Simulation summary

Formula, Case, Theory, Remark, Result
amorphous SiO2 with 4.1 OH per nm², "bis(ethylcyclopentadienyl)ruthenium adsorbed on a full inhibitor layer of (3-aminopropyl)triethoxysilane (bound by APTES + H* → SiC7H18NO2* + C2H6O; 1.4 per nm²), less one molecule per cell,, 1.45 nm² cell", transition-state theory on HSE06-D3(BJ)//r2SCAN+rVV10, not checked against measurements; one patch of a glass that a learned potential made; the slab has a lower form; with estimated vibrations, Arrhenius activation energy of molecular desorption (250 °C) 1.12 eV; log10 of the rate constant of molecular desorption in s⁻¹ (150 °C) 4.9; log10 of the rate constant of molecular desorption in s⁻¹ (250 °C) 7.5; log10 of the rate constant of molecular desorption in s⁻¹ (350 °C) 9.2
a-Si₃N₄ surface bearing 4.3 NH₂ groups and 4.3 NH groups per nm², "MoO2Cl2 adsorbed on a full inhibitor layer of 1,2,4-triazole (bound by triazole + NH2* → C2H2N3* + NH3; 3.4 per nm²), 1.16 nm² surface unit cell", transition-state theory on r2SCAN+rVV10, not checked against measurements; one patch of a glass that a learned potential made; the slab has a lower form; with estimated vibrations, Arrhenius activation energy of molecular desorption (400 °C) 1.26 eV; log10 of the prefactor of molecular desorption in s⁻¹ (400 °C) 17.7; log10 of the rate constant of molecular desorption in s⁻¹ (250 °C) 5.6; log10 of the rate constant of molecular desorption in s⁻¹ (400 °C) 8.3; log10 of the rate constant of molecular desorption in s⁻¹ (550 °C) 10.0
a-Al₂O₃ with an OH site density of 7.2 sites/nm², "MoO2Cl2 adsorbed on a full inhibitor layer of CF3COOH (bound by CF3COOH + OH* → C2O2F3* + H2O; 3.6 per nm²), less one molecule per cell,, 1.11 nm² surface unit cell", transition-state theory on rev-vdW-DF2//r2SCAN+rVV10, not checked against measurements; one patch of a glass that a learned potential made; the slab has a lower form; with estimated vibrations, Arrhenius activation energy of molecular desorption (400 °C) 0.90 eV; log10 of the rate constant of molecular desorption in s⁻¹ (250 °C) 9.8; log10 of the rate constant of molecular desorption in s⁻¹ (400 °C) 11.7; log10 of the rate constant of molecular desorption in s⁻¹ (550 °C) 13.0
bare W(110), "MoCl5 adsorbed on a full inhibitor layer of 1,2,4-triazole (bound by triazole → C2H3N3*; 2.7 per nm²), less one molecule per cell,, 1.48 nm² cell", transition-state theory on rev-vdW-DF2//r2SCAN+rVV10, not checked against measurements; with estimated vibrations, Arrhenius activation energy of molecular desorption (400 °C) 6.12 eV; log10 of the rate constant of molecular desorption in s⁻¹ (250 °C) -40.3; log10 of the rate constant of molecular desorption in s⁻¹ (400 °C) -27.1; log10 of the rate constant of molecular desorption in s⁻¹ (550 °C) -18.8
bare (0001) face of ruthenium, "butylphosphonic acid adsorbed, 1.01 nm² surface unit cell", transition-state theory on r2SCAN+rVV10, -, Arrhenius activation energy of molecular desorption (250 °C) 1.76 eV; log10 of the prefactor of molecular desorption in s⁻¹ (250 °C) 18.9; log10 of the rate constant of molecular desorption in s⁻¹ (150 °C) -2.1; log10 of the rate constant of molecular desorption in s⁻¹ (250 °C) 2.0; log10 of the rate constant of molecular desorption in s⁻¹ (350 °C) 4.7; log10 of the rate constant of molecular desorption in s⁻¹ (450 °C) 6.6
bare amorphous HfO2, "RuO4 adsorbed, 1.19 nm² cell", transition-state theory on optB88-vdW//r2SCAN+rVV10, not checked against measurements; one patch of a glass that a learned potential made, Arrhenius activation energy of molecular desorption (250 °C) 1.23 eV; log10 of the rate constant of molecular desorption in s⁻¹ (150 °C) 2.5; log10 of the rate constant of molecular desorption in s⁻¹ (250 °C) 5.3; log10 of the rate constant of molecular desorption in s⁻¹ (350 °C) 7.2; log10 of the rate constant of molecular desorption in s⁻¹ (450 °C) 8.5
clean TiN(100) surface, "MoO2Cl2 adsorbed on a full inhibitor layer of 3-hexyne (bound by hexyne → C6H9* + ½ H2; 2.8 per nm²), 1.78 nm² surface unit cell", transition-state theory on optB88-vdW//r2SCAN+rVV10, not checked against measurements; its electronic state is in doubt; with estimated vibrations, Arrhenius activation energy of molecular desorption (400 °C) 2.90 eV; log10 of the rate constant of molecular desorption in s⁻¹ (250 °C) -8.9; log10 of the rate constant of molecular desorption in s⁻¹ (400 °C) -2.6; log10 of the rate constant of molecular desorption in s⁻¹ (550 °C) 1.3